A Si atom (in a molecule with no bond to the surface; bonded to 3 O and C) of intact adsorbed SiPh(OMe)3 on β-Si3N4(0001) with 6.0 NH2 and 6.0 NH per nm² (coverage 0.67 per nm²) was studied in r2SCAN+rVV10, where its bond length d(Si-O) equals 1.63 Å, its bond length d(Si-C) equals 1.85 Å and its vertical distance above the highest heavy atom of the adsorbate-free surface equals 3.5 Å.
A Si atom (in C6H15O3Si; bonded to 3 O, and to F of the surface) of reacted Si(OEt)4 (split into C6H15FO3Si (with F from the slab, with no bond to the surface) and C2H5O (on Si)) on F–Si(100)(2×1) with one Si–F bond per dimer atom (θ = 0.85 nm⁻²) was studied in r2SCAN+rVV10 (remark: other products may be lower), where its bond length d(Si-O) equals 1.61 Å, its d(Si–F_surf) equals 1.61 Å and its vertical distance above the highest heavy atom of the adsorbate-free surface equals 1.8 Å.
Within HSE06 at r2SCAN's lattice, a nearest-neighbor Si_Ge–V_O pair in tetragonal GeO2 (charge state +2, C_2v symmetry) is found to have a shortest Si–O bond length at the defect of 1.658 Å.